Simulation summary

| Formula | Symmetry | Case | Method | Remark | Result |
|---|---|---|---|---|---|
| Ba1 Nb1 O3 | No. 194 | mobile electrons | r2SCAN + spin-orbit coupling | The undoped crystal's own electrons and holes change the coefficient by 10 μV/K or more up to 10¹⁹ per cm³ at 300 K, up to 10²⁰ at 600 K and up to 10²¹ at 900 K, and the second set's often at heavier doping and lower temperature too. Those values, of which some even have their sign reversed, hang on the gap, and on giving electrons and holes the same relaxation time. r2SCAN usually makes a gap too narrow. HSE06 gives these bands a gap of 0.84 eV | Seebeck coefficient at 600 K and a carrier concentration of 1e+18 cm⁻³ 52 uV/K; Seebeck coefficient at 600 K and a carrier concentration of 1e+19 cm⁻³ 36 uV/K; Seebeck coefficient at 600 K and a carrier concentration of 1e+20 cm⁻³ -106 uV/K; Seebeck coefficient at 600 K and a carrier concentration of 1e+21 cm⁻³ -109 uV/K |
| Ca2 Sb1 | No. 139 | mobile electrons | HSE06 + spin-orbit coupling | - | Seebeck coefficient at 600 K and a carrier concentration of 1e+18 cm⁻³ -240 uV/K; Seebeck coefficient at 600 K and a carrier concentration of 1e+19 cm⁻³ -350 uV/K; Seebeck coefficient at 600 K and a carrier concentration of 1e+20 cm⁻³ -195 uV/K; Seebeck coefficient at 600 K and a carrier concentration of 1e+21 cm⁻³ -62 uV/K |
| triclinic Mg2V2O7 | - | mobile electrons | HSE06 + spin-orbit coupling | The electrons are so heavy that they may hop rather than move in bands, which the calculation assumes | Seebeck coefficient at 600 K and a carrier concentration of 1e+18 cm⁻³ -792 uV/K; Seebeck coefficient at 600 K and a carrier concentration of 1e+19 cm⁻³ -594 uV/K; Seebeck coefficient at 600 K and a carrier concentration of 1e+20 cm⁻³ -396 uV/K; Seebeck coefficient at 600 K and a carrier concentration of 1e+21 cm⁻³ -199 uV/K |
| delafossite AgScO2 | R-3m | electrons | HSE06 + spin-orbit coupling | - | Seebeck coefficient at 600 K and a carrier concentration of 1e+18 cm⁻³ -554 uV/K; Seebeck coefficient at 600 K and a carrier concentration of 1e+19 cm⁻³ -358 uV/K; Seebeck coefficient at 600 K and a carrier concentration of 1e+20 cm⁻³ -174 uV/K; Seebeck coefficient at 600 K and a carrier concentration of 1e+21 cm⁻³ -77 uV/K |
| ilmenite-type LiNbO3 | No. 148 | mobile holes (h⁺) | r2SCAN + spin-orbit coupling | - | Seebeck coefficient at 600 K and a carrier concentration of 1e+18 cm⁻³ 829 uV/K; Seebeck coefficient at 600 K and a carrier concentration of 1e+19 cm⁻³ 630 uV/K; Seebeck coefficient at 600 K and a carrier concentration of 1e+20 cm⁻³ 432 uV/K; Seebeck coefficient at 600 K and a carrier concentration of 1e+21 cm⁻³ 236 uV/K |
| K3 Li1 O7 P2 | No. 20 | mobile electrons | HSE06 + spin-orbit coupling | - | Seebeck coefficient at 600 K and a carrier concentration of 1e+18 cm⁻³ -498 uV/K; Seebeck coefficient at 600 K and a carrier concentration of 1e+19 cm⁻³ -302 uV/K; Seebeck coefficient at 600 K and a carrier concentration of 1e+20 cm⁻³ -128 uV/K |
| trigonal KLiSO4 | - | mobile electrons | HSE06 + spin-orbit coupling | - | Seebeck coefficient at 600 K and a carrier concentration of 1e+18 cm⁻³ -518 uV/K; Seebeck coefficient at 600 K and a carrier concentration of 1e+19 cm⁻³ -321 uV/K; Seebeck coefficient at 600 K and a carrier concentration of 1e+20 cm⁻³ -142 uV/K |
| Al4 Ga2 O9 | No. 165 | mobile electrons | HSE06 + spin-orbit coupling | - | Seebeck coefficient at 600 K and a carrier concentration of 1e+18 cm⁻³ -455 uV/K; Seebeck coefficient at 600 K and a carrier concentration of 1e+19 cm⁻³ -261 uV/K; Seebeck coefficient at 600 K and a carrier concentration of 1e+20 cm⁻³ -101 uV/K |
| As4 Cd1 Mg1 Sn2 | No. 82 | mobile holes (h⁺) | r2SCAN + spin-orbit coupling | The undoped crystal's own electrons and holes change the coefficient by 10 μV/K or more up to 10¹⁸ per cm³ at 600 K and up to 10¹⁹ at 900 K, and the second set's often at heavier doping and lower temperature too. Those values, of which some even have their sign reversed, hang on the gap, and on giving electrons and holes the same relaxation time. r2SCAN usually makes a gap too narrow. HSE06 gives these bands a gap of 0.80 eV | Seebeck coefficient at 600 K and a carrier concentration of 1e+18 cm⁻³ 550 uV/K; Seebeck coefficient at 600 K and a carrier concentration of 1e+19 cm⁻³ 387 uV/K; Seebeck coefficient at 600 K and a carrier concentration of 1e+20 cm⁻³ 210 uV/K; Seebeck coefficient at 600 K and a carrier concentration of 1e+21 cm⁻³ 88 uV/K |
| K1 La1 O2 | No. 166 | mobile holes (h⁺) | HSE06 + spin-orbit coupling | - | Seebeck coefficient at 600 K and a carrier concentration of 1e+18 cm⁻³ 817 uV/K; Seebeck coefficient at 600 K and a carrier concentration of 1e+19 cm⁻³ 618 uV/K; Seebeck coefficient at 600 K and a carrier concentration of 1e+20 cm⁻³ 421 uV/K; Seebeck coefficient at 600 K and a carrier concentration of 1e+21 cm⁻³ 231 uV/K |
| kieserite-type MgSeO4·H2O | - | mobile holes (h⁺) | r2SCAN + spin-orbit coupling | - | Seebeck coefficient at 600 K and a carrier concentration of 1e+18 cm⁻³ 776 uV/K; Seebeck coefficient at 600 K and a carrier concentration of 1e+19 cm⁻³ 578 uV/K; Seebeck coefficient at 600 K and a carrier concentration of 1e+20 cm⁻³ 381 uV/K; Seebeck coefficient at 600 K and a carrier concentration of 1e+21 cm⁻³ 197 uV/K |
| S2 Sb2 Te1 | No. 166 | mobile electrons | HSE06 + spin-orbit coupling | - | Seebeck coefficient at 600 K and a carrier concentration of 1e+18 cm⁻³ -582 uV/K; Seebeck coefficient at 600 K and a carrier concentration of 1e+19 cm⁻³ -385 uV/K; Seebeck coefficient at 600 K and a carrier concentration of 1e+20 cm⁻³ -200 uV/K; Seebeck coefficient at 600 K and a carrier concentration of 1e+21 cm⁻³ -89 uV/K |
| Cu1 K1 O2 | No. 63 | mobile electrons | r2SCAN + spin-orbit coupling | The undoped crystal's own electrons and holes change the coefficient by 10 μV/K or more up to 10¹⁸ per cm³ at 900 K, and the second set's often at heavier doping and lower temperature too. Those values hang on the gap, and on giving electrons and holes the same relaxation time. r2SCAN usually makes a gap too narrow. HSE06 gives these bands a gap of 2.97 eV | Seebeck coefficient at 600 K and a carrier concentration of 1e+18 cm⁻³ -776 uV/K; Seebeck coefficient at 600 K and a carrier concentration of 1e+19 cm⁻³ -578 uV/K; Seebeck coefficient at 600 K and a carrier concentration of 1e+20 cm⁻³ -381 uV/K; Seebeck coefficient at 600 K and a carrier concentration of 1e+21 cm⁻³ -197 uV/K |
| ordered Mg0.25Hg0.75Te | No. 215 | mobile holes (h⁺) | HSE06 + spin-orbit coupling | - | Seebeck coefficient at 600 K and a carrier concentration of 1e+18 cm⁻³ 506 uV/K; Seebeck coefficient at 600 K and a carrier concentration of 1e+19 cm⁻³ 353 uV/K; Seebeck coefficient at 600 K and a carrier concentration of 1e+20 cm⁻³ 170 uV/K; Seebeck coefficient at 600 K and a carrier concentration of 1e+21 cm⁻³ 59 uV/K |
| Cu1 S3 Sb1 | No. 148 | mobile electrons | HSE06 + spin-orbit coupling | - | Seebeck coefficient at 600 K and a carrier concentration of 1e+18 cm⁻³ -450 uV/K; Seebeck coefficient at 600 K and a carrier concentration of 1e+19 cm⁻³ -272 uV/K; Seebeck coefficient at 600 K and a carrier concentration of 1e+20 cm⁻³ -144 uV/K; Seebeck coefficient at 600 K and a carrier concentration of 1e+21 cm⁻³ -50 uV/K |
| K3 Sb1 Se4 | No. 161 | mobile holes (h⁺) | r2SCAN + spin-orbit coupling | - | Seebeck coefficient at 600 K and a carrier concentration of 1e+18 cm⁻³ 685 uV/K; Seebeck coefficient at 600 K and a carrier concentration of 1e+19 cm⁻³ 487 uV/K; Seebeck coefficient at 600 K and a carrier concentration of 1e+20 cm⁻³ 294 uV/K; Seebeck coefficient at 600 K and a carrier concentration of 1e+21 cm⁻³ 121 uV/K |
| Ba1 Bi1 N1 O5 | No. 8 | mobile electrons | HSE06 + spin-orbit coupling | - | Seebeck coefficient at 600 K and a carrier concentration of 1e+18 cm⁻³ -699 uV/K; Seebeck coefficient at 600 K and a carrier concentration of 1e+19 cm⁻³ -501 uV/K; Seebeck coefficient at 600 K and a carrier concentration of 1e+20 cm⁻³ -304 uV/K; Seebeck coefficient at 600 K and a carrier concentration of 1e+21 cm⁻³ -114 uV/K |
| C2 Ni1 Sr1 | No. 38 | mobile holes (h⁺) | r2SCAN + spin-orbit coupling | The undoped crystal's own electrons and holes change the coefficient by 10 μV/K or more up to 10¹⁹ per cm³ at 300 K, up to 10²⁰ at 600 K and up to 10²¹ at 900 K, and the second set's often at heavier doping and lower temperature too. Those values, of which some even have their sign reversed, hang on the gap, and on giving electrons and holes the same relaxation time. r2SCAN usually makes a gap too narrow. HSE06 gives these bands a gap of 0.51 eV | Seebeck coefficient at 600 K and a carrier concentration of 1e+18 cm⁻³ -39 uV/K; Seebeck coefficient at 600 K and a carrier concentration of 1e+19 cm⁻³ -17 uV/K; Seebeck coefficient at 600 K and a carrier concentration of 1e+20 cm⁻³ 144 uV/K; Seebeck coefficient at 600 K and a carrier concentration of 1e+21 cm⁻³ 123 uV/K |
| L12 Pd3Sn | No. 221 | mobile holes (h⁺) | r2SCAN + spin-orbit coupling | The undoped crystal's own electrons and holes change the coefficient by 10 μV/K or more up to 10²¹ per cm³ at 300 K, up to 10²¹ at 600 K and up to 10²¹ at 900 K, and the second set's often at heavier doping and lower temperature too. Those values hang on the overlap, and on giving electrons and holes the same relaxation time | Seebeck coefficient at 600 K and a carrier concentration of 1e+18 cm⁻³ 63 uV/K; Seebeck coefficient at 600 K and a carrier concentration of 1e+19 cm⁻³ 63 uV/K; Seebeck coefficient at 600 K and a carrier concentration of 1e+20 cm⁻³ 65 uV/K; Seebeck coefficient at 600 K and a carrier concentration of 1e+21 cm⁻³ 66 uV/K |
| emplectite (BiCuS2) | - | mobile holes (h⁺) | r2SCAN + spin-orbit coupling | The undoped crystal's own electrons and holes change the coefficient by 10 μV/K or more up to 10¹⁹ per cm³ at 600 K and up to 10²⁰ at 900 K, and the second set's often at heavier doping and lower temperature too. Those values, of which some even have their sign reversed, hang on the gap, and on giving electrons and holes the same relaxation time. r2SCAN usually makes a gap too narrow. HSE06 gives these bands a gap of 1.07 eV | Seebeck coefficient at 600 K and a carrier concentration of 1e+18 cm⁻³ -65 uV/K; Seebeck coefficient at 600 K and a carrier concentration of 1e+19 cm⁻³ 490 uV/K; Seebeck coefficient at 600 K and a carrier concentration of 1e+20 cm⁻³ 344 uV/K; Seebeck coefficient at 600 K and a carrier concentration of 1e+21 cm⁻³ 165 uV/K |
| As1 O4 Sm1 | No. 88 | mobile holes (h⁺) | HSE06 | - | Seebeck coefficient at 600 K and a carrier concentration of 1e+18 cm⁻³ 832 uV/K; Seebeck coefficient at 600 K and a carrier concentration of 1e+19 cm⁻³ 634 uV/K; Seebeck coefficient at 600 K and a carrier concentration of 1e+20 cm⁻³ 436 uV/K; Seebeck coefficient at 600 K and a carrier concentration of 1e+21 cm⁻³ 241 uV/K |
| Cd1 P1 Sb1 Sn1 | No. 24 | mobile electrons | r2SCAN + spin-orbit coupling | The undoped crystal's own electrons and holes change the coefficient by 10 μV/K or more up to 10¹⁸ per cm³ at 600 K and up to 10¹⁹ at 900 K, and the second set's often at heavier doping and lower temperature too. Those values hang on the gap, and on giving electrons and holes the same relaxation time. r2SCAN usually makes a gap too narrow. HSE06 gives these bands a gap of 0.28 eV | Seebeck coefficient at 600 K and a carrier concentration of 1e+18 cm⁻³ -86 uV/K; Seebeck coefficient at 600 K and a carrier concentration of 1e+19 cm⁻³ -108 uV/K; Seebeck coefficient at 600 K and a carrier concentration of 1e+20 cm⁻³ -92 uV/K |
| pyrochlore Sc2Ge2O7 | - | mobile holes (h⁺) | HSE06 + spin-orbit coupling | - | Seebeck coefficient at 600 K and a carrier concentration of 1e+18 cm⁻³ 834 uV/K; Seebeck coefficient at 600 K and a carrier concentration of 1e+19 cm⁻³ 635 uV/K; Seebeck coefficient at 600 K and a carrier concentration of 1e+20 cm⁻³ 437 uV/K; Seebeck coefficient at 600 K and a carrier concentration of 1e+21 cm⁻³ 240 uV/K |
| SrCuInS3 | P21/m | electrons | r2SCAN + spin-orbit coupling | The undoped crystal's own electrons and holes change the coefficient by 10 μV/K or more up to 10¹⁸ per cm³ at 900 K, and the second set's often at heavier doping and lower temperature too. Those values hang on the gap, and on giving electrons and holes the same relaxation time. r2SCAN usually makes a gap too narrow. HSE06 gives these bands a gap of 1.67 eV | Seebeck coefficient at 600 K and a carrier concentration of 1e+18 cm⁻³ -508 uV/K; Seebeck coefficient at 600 K and a carrier concentration of 1e+19 cm⁻³ -320 uV/K; Seebeck coefficient at 600 K and a carrier concentration of 1e+20 cm⁻³ -176 uV/K; Seebeck coefficient at 600 K and a carrier concentration of 1e+21 cm⁻³ -96 uV/K |